Simulation summary

At the r2SCAN+D3(BJ)-ATM level, the (100) surface of Zr2PdH2 [I4/mmm] (7.9 Å film) shows a surface energy of 2.0 J m⁻².